Simulation summary

| Formula | Symmetry | System | Method | Remark | Result |
|---|---|---|---|---|---|
| ZnInGaO4 | R3m | Na on In's site, ordered model, neutral, 1e20 defects/cm³ | r2SCAN + T-matrix and Boltzmann transport | this method missed its lab check; the real, disordered material conducts heat much less well | average phonon-defect scattering rate at 0.5 THz 0.17 ns⁻¹; average phonon-defect scattering rate at 1 THz 3.1 ns⁻¹; average phonon-defect scattering rate at 1.5 THz 21 ns⁻¹; average phonon-defect scattering rate at 2 THz 51 ns⁻¹; average phonon-defect scattering rate at 3 THz 91 ns⁻¹; average phonon-defect scattering rate at 4 THz 110 ns⁻¹ |
| wurtzite ZnO | P63mc | Ru on Zn's site, charge +2, no free-carrier scattering, 1e20 defects/cm³ | r2SCAN + T-matrix and Boltzmann transport | this method missed its lab check on dopants that give free carriers; the defect's scattering is probably a little low | average phonon-defect scattering rate at 1.5 THz 71 ns⁻¹; average phonon-defect scattering rate at 2 THz 45 ns⁻¹; average phonon-defect scattering rate at 3 THz 67 ns⁻¹; average phonon-defect scattering rate at 4 THz 62 ns⁻¹ |